Crystal	Symmetry	System	Theory	Remark	Result
MnB2	P6/mmm	Ga substituting for B, 1 in 16	MS1	-	DOS within ~0.4 eV of EF 0.167 states/eV per atom; net magnetic moment of the simulation cell (spin only) 0.000 μ_B; highest spin magnetic moment among all atomic sites 2.752 μ_B
ordered Zn0.5Hg0.5Te	Cm	-	PBEsol	-	calculated electronic band gap 0.00 eV
W4Ta3Mo9	Pm-3m	-	PET-OMat-S (machine-learned potential)	-	Voigt–Reuss–Hill shear modulus 111.3 GPa; modulus of elasticity (Hill average) 291.3 GPa; highest Gamma-point phonon wavenumber of the calculated cell 259.4 cm⁻¹; mixing enthalpy with respect to Fm-3m WMo3 and Fm-3m WTa3 -96.35 meV/atom; Poisson's ratio (Voigt–Reuss–Hill average) 0.309; aggregate compressional wave velocity VP 5.422 km/s
TaMo2Se6	Cm	sheet, 2 layers	HSE06+D3(BJ)	-	work function Φ 5.57 eV
Ru2CaBSi2	P4/mmm	-	r2SCAN	-	cell length a 4.112 Å; unit cell dimension c 5.301 Å; density 5.728 g/cc; average nearest-neighbor distance 2.272 Å; average distance between Si and its 5 nearest neighbours 2.493 Å
InBi2Se4I	C2/m	Bi_i[0] defect, 24-site supercell, all Δμ = 0 relative to the elemental phases	HSE06	doubtful: it includes the strain energy of another functional's geometry	energy of formation 2.06 eV
NiRu3	P-6m2	(11-20) slab, t_film = 5.3 Å	r2SCAN	doubtful	magnetic moment per atom 0.37 μB/atom
Pd3MgP	P-1	-	r2SCAN+rVV10	-	DOS within ~0.4 eV of EF 0.393 states/eV per atom
Ga3La	C2/m	-	r2SCAN	-	DOS within ~0.4 eV of EF 0.256 states/eV per atom
GaIr2W	P4/mmm	(110) slab, t_film = 10.0 Å	HSEsol+SOC	-	work function Φ 4.84 eV
PdCo2Ta4Se12	C2/m	sheet, 1 layer	r2SCAN+D3(BJ)	-	energy of cleavage 0.43 J/m^2
scheelite ZrGeO4	-	Se_Ge defect, on 1 of 4 sublattice sites	N12	-	calculated largest gap near EF 2.990 eV; calculated HOMO-LUMO gap 2.990 eV
NiCoZn2Mg4F16	P-1	-	PBEsol	-	atomic volume 11.2 Å^3/atom
MoTi4HfN6	C2/m	-	r2SCAN	-	DOS within ~0.4 eV of EF 0.394 states/eV per atom
MoCrCN	P3m1	(11-20) slab, t_film = 7.0 Å	PBEsol	-	surface formation energy 2.80 J/m^2
IrPTe	Pca2_1	(010) slab, t_film = 6.1 Å	r2SCAN+SOC	doubtful: it includes the strain energy of another functional's geometry	surface formation energy 0.75 J/m^2